## Al₈Ba₃Y (space group R3m)
r2SCAN meta-GGA results
nearest neighbours (Al–Al): 2.87 Å
nearest neighbours (Y–Al): 3.36 Å
nearest neighbours (Ba–Al): 3.38 Å

## AlO₁₂Pu₃Tl₂ (space group C2/m)
r²SCAN+U results
nearest neighbours (Pu–O): 1.86 Å
nearest neighbours (Al–O): 1.89 Å
nearest neighbours (Tl–O): 2.88 Å

## AuO₁₂Sc₆ (space group R3̄)
r2SCAN meta-GGA results
nearest neighbours (Au–O): 1.99 Å
nearest neighbours (Sc–O): 2.05 Å

## Bi₂HfMgPd₂ (space group I4̄2d)
r2SCAN meta-GGA results
nearest neighbours (Hf–Pd): 2.74 Å
nearest neighbours (Pd–Bi): 2.78 Å
nearest neighbours (Mg–Pd): 2.86 Å

## KPuO2(NO3)3 (space group C2/c)
r2SCAN meta-GGA results
nearest neighbours (N–O): 1.21 Å
nearest neighbours (Pu–O): 1.74 Å
nearest neighbours (K–O): 2.88 Å

## CeCo₉Si₄ (space group I4/mcm)
r2SCAN meta-GGA results
nearest neighbours (Co–Co): 2.26 Å
nearest neighbours (Co–Si): 2.30 Å
nearest neighbours (Ce–Co): 3.12 Å

## NiPtRhZr (space group Pmmm)
r2SCAN meta-GGA results
nearest neighbours (Ni–Pt): 2.72 Å
nearest neighbours (Zr–Rh): 2.72 Å

## C₁₄H₁₉N₃O₃ (space group P2₁)
r²SCAN+rVV10 results
nearest neighbours (H–N): 1.02 Å
nearest neighbours (C–H): 1.08 Å
nearest neighbours (C–O): 1.24 Å
nearest neighbours (C–C): 1.39 Å